DFT results

- K$_{2}$SnTe$_{5}$ in I4/mcm, no. 140: DFT (r2SCAN) energy of formation -0.6 eV per atom
- MnNb6O4 in P4/mmm: DFT (r2SCAN) energy of formation -1.6 eV per atom
- Au$_{2}$Co$_{2}$Se$_{5}$ in P2/m, no. 10: r²SCAN+rVV10 energy of formation -0.2 eV per atom
- AgFe$_{3}$Ru$_{3}$ in Pmm2, no. 25: DFT (r2SCAN) energy of formation 0.0 eV per atom
- InSiPS2 in P2: r²SCAN+rVV10 energy of formation -0.5 eV per atom
- CuFeO$_{5}$Sc$_{2}$ in Pmma, no. 51: r²SCAN+U energy of formation -2.6 eV per atom
- Bi$_{2}$LiO$_{6}$Os in R3, no. 146: hybrid DFT (HSE06) energy of formation -1.2 eV per atom
- Cu$_{2}$RuS$_{3}$ in Pc, no. 7: r²SCAN+rVV10 energy of formation -0.4 eV per atom
- In2NbO5 in Pnma: DFT (r2SCAN) energy of formation -2.1 eV per atom
- B$_{2}$Fe$_{3}$ in P4/mbm, no. 127: DFT (r2SCAN) energy of formation -0.3 eV per atom
- Fe$_{3}$Ir$_{2}$O$_{9}$Sc in P6$_{3}$/mcm, no. 193: DFT (r2SCAN) energy of formation -1.6 eV per atom
- MoO$_{6}$Sn$_{3}$ in P2$_{1}$/c, no. 14: DFT (r2SCAN) energy of formation -1.7 eV per atom
- As$_{3}$ScSe$_{6}$ in C2/m, no. 12: r²SCAN+rVV10 energy of formation -0.6 eV per atom
- BaMg3O4 in P4/nmm: DFT (r2SCAN) energy of formation -2.9 eV per atom
- Al$_{2}$O$_{5}$Ru in P$\bar{3}$m1, no. 164: DFT (r2SCAN) energy of formation -2.2 eV per atom
- ScMo2N3 in P-1: DFT (r2SCAN) energy of formation -1.1 eV per atom
- NbO$_{3}$Sn in Ima2, no. 46: r²SCAN+rVV10 energy of formation -2.2 eV per atom
- CuN$_{3}$Zr$_{2}$ in P$\bar{6}$m2, no. 187: DFT (r2SCAN) energy of formation -1.3 eV per atom
- AuSb$_{5}$Ti$_{3}$ in P6$_{3}$/mcm, no. 193: r²SCAN+rVV10 energy of formation 0.0 eV per atom
- wurtzite BeTe, spin-restricted: r²SCAN+rVV10 energy of formation -0.5 eV per atom
- Fe$_{3}$RuSi$_{4}$Sr$_{2}$ in P4/nmm, no. 129: DFT (r2SCAN) energy of formation -0.4 eV per atom
- FNW in P$\bar{3}$, no. 147: DFT (r2SCAN) energy of formation -1.4 eV per atom
- O$_{3}$Sr$_{4}$ in P4mm, no. 99: DFT (r2SCAN) energy of formation -2.5 eV per atom
- Ba4CuO4 in Cm: DFT (r2SCAN) energy of formation -2.3 eV per atom